First-principles data

* yttrium cobalt antimonide (Y4CoSb) (P21/m): DFT-r2SCAN DOS at the Fermi level 0.43 per eV per atom
* yttrium plutonium oxide (YPuO5) (C2/c): r2SCAN+U computed VBM–CBM gap 1.89 eV
* Ba-Pt-Ga compound BaPt2Ga2 (P4/nmm): DFT-r2SCAN mean atomic volume 21.0 Å³ per atom
* La-Mg-Ir compound La3MgIr2 (Ibam): DFT-r2SCAN average QTAIM atomic volume of La 25.0 Å³, average QTAIM atomic volume of Mg 14.7 Å³, average QTAIM atomic volume of Ir 39.8 Å³
* rubidium calcium zinc iodide (RbCaZnI5) (C2/c): r2SCAN+rVV10 computed VBM–CBM gap 3.47 eV
* palladium sulfide (Pd3S4) (Fd-3m): DFT-r2SCAN unscreened Drude plasma frequency ħω_p 1.92 eV, energy of the lowest plasmon mode 4.76 eV, above-plasmon transparency window width 0.00 eV, −ε1/ε2 at 633 nm 0.31, solar absorptance of an opaque sample 42 %, visible light transmittance of a 10 nm film 28 %
* magnesium platinum germanide (Mg2PtGe) (P21/m): DFT-r2SCAN average partial charge on magnesium by Bader partitioning 1.58 e, average partial charge on platinum by Bader partitioning -2.36 e, average partial charge on germanium by Bader partitioning -0.81 e
* MnCoRuGe (F-43m): DFT-r2SCAN reflectance at 450 nm 52 %, reflectance at 550 nm 52 %, reflectance at 633 nm 51 %, reflectance at 650 nm 50 %
* Mg-Co-In compound MgCo4In6 (I-42m): DFT-r2SCAN magnitude of e²qQ/h at the Co site 14.5 MHz, highest nuclear quadrupole resonance frequency of cobalt 2.81 MHz
* Ag4Au3Ga2 (C2/m): DFT-r2SCAN reflectance at 450 nm 70 %, reflectance at 550 nm 77 %, reflectance at 633 nm 79 %, reflectance at 650 nm 79 %
* RbCo2SbCl8 (R-3): r2SCAN+U+rVV10 density of states effective mass for electrons 17 m₀, effective conduction band density of states (300 K) 1.7e+21 cm⁻³, energy difference from the first conduction band to the next with the same spin 0.18 eV, valence-band hole effective mass 7.9 m₀, DOS effective mass m*_DOS (holes) 11 m₀, valence band effective density of states Nv at 300 K 9.1e+20 cm⁻³
* Ca-La-Bi compound Ca2La3Bi3 (P63/mcm): r2SCAN+rVV10 d ln M/d ln V 0.73, bulk modulus −V(∂P/∂V) 46.3 GPa
* La3Bi2S (P-3m1): r2SCAN+rVV10 centroid of the occupied Bi 6p PDOS (EF = 0) -2.07 eV, 3p orbital population per S atom (occupied states) 4.6, centroid of the occupied S 3p PDOS (EF = 0) -4.43 eV
* ScZr2NiAu2Al3 (Amm2): DFT-r2SCAN magnitude of e²qQ/h at the Zr site 23.0 MHz, highest nuclear quadrupole resonance frequency of zirconium 6.17 MHz, principal EFG component Vzz at the Ni site -2.01 ×10²¹ V/m², quadrupole asymmetry parameter for nickel 0.65, magnitude of e²qQ/h at the Ni site 7.86 MHz, highest nuclear quadrupole resonance frequency of nickel 4.20 MHz
* ScHf2NiIr2Al3 (Amm2): DFT-r2SCAN position of the reflectivity dip 600 nm, reflectance at the dip minimum 48 %
* scandium cobalt indium carbide (Sc2CoInC) (P4/mmm): DFT-r2SCAN total magnetic moment per atom 0.00 Bohr magnetons per atom
* C12H10CdN6O3 (P-1): r2SCAN+rVV10 average QTAIM atomic volume of Cd 15.5 Å³, average QTAIM atomic volume of C 9.5 Å³, average QTAIM atomic volume of O 17.6 Å³, average QTAIM atomic volume of N 13.7 Å³, average QTAIM atomic volume of H 5.1 Å³
* C22H32F12N8P2Pd (P-1): r2SCAN+rVV10 distance between the nearest hydrogen and carbon atoms 1.08 Å, distance between the nearest nitrogen and carbon atoms 1.35 Å, distance between the nearest phosphorus and fluorine atoms 1.61 Å, distance between the nearest palladium and carbon atoms 2.02 Å
* magnesium zirconium tungsten oxide (MgZrWO6) (P42nm): DFT-r2SCAN computed minimum vertical gap between the valence and conduction bands 2.87 eV, computed fundamental gap including spin–orbit effects 2.83 eV
* CaCrPa2O8 (Cmmm): DFT-r2SCAN electron effective mass along the a axis 2.0 m₀
* sodium uranium vanadium oxide (Na2UV2O6) (C2/m): r2SCAN+U size of the spin moment per uranium atom with spin-orbit interaction included 1.01 μB, size of the spin moment per vanadium atom with spin-orbit interaction included 1.84 μB, net μ_spin (SOC) 5.93 μB per formula unit
* lanthanum actinium nitride (La5AcN6) (C2/m): DFT-HSE06 computed VBM–CBM gap 0.72 eV
* PtGe (C2/m): DFT-r2SCAN spectral width of the indefinite-permittivity range 0.00 eV, mean imaginary dielectric constant ε₂ due to interband transitions at wavelengths of 800 to 2500 nm 36
* ScW2Tc3 (P4/mmm): DFT-r2SCAN L* value 83, a* (CIELAB colour) 2, CIELAB b* 0.00, colour coordinate C* (CIELAB) 2
* gold niobium selenide (Au3NbSe4) (P-43m): DFT-HSE06 computed VBM–CBM gap 1.33 eV
* Ti-W-In compound Ti6WIn (R-3m): DFT-r2SCAN highest spin moment in any atom-centred sphere 1.25 μB
* actinium iron technetium oxide (AcFeTcO6) (P312): DFT-HSE06 computed minimum vertical gap between the valence and conduction bands 1.40 eV
* In-Sn compound In5Sn (C2/m): DFT-r2SCAN In-5s N(EF) per eV per In atom 0.085, In-5p N(EF) per eV per In atom 0.34, Sn-5s N(EF) per eV per Sn atom 0.064, Sn-5p N(EF) per eV per Sn atom 0.43
* V-Mo-Cr compound VMo5Cr4 (P4/mmm): DFT-r2SCAN modulus of rigidity 108 GPa, elastic modulus (E) 281 GPa, Poisson's ratio σ 0.30, density 8.91 g/cm3, bulk modulus −V(∂P/∂V) 234 GPa, universal anisotropic index 0.50
* BaRh(BO3)2 (R-3): DFT-r2SCAN magnitude of e²qQ/h at the O site 5.81 MHz, highest nuclear quadrupole resonance frequency of oxygen 1.59 MHz
* Sc-Pd-Zn compound Sc2Pd3Zn2 (C2/m): DFT-r2SCAN ΔHf -0.74 eV per atom
* C11H10O4 (P-1): r2SCAN+rVV10 shifted to the HSE06 gap optical absorption edge at 1 μm⁻¹ (direct transitions only) 3.66 eV, computed absorption onset relative to the band gap 0.07 eV, optical absorption edge at 10 μm⁻¹ (direct transitions only) 3.66 eV, direct absorption coefficient at 589 nm 0.00 per μm, ideal solar cell efficiency for a 0.5 μm thick absorber with direct absorption only 0.6 %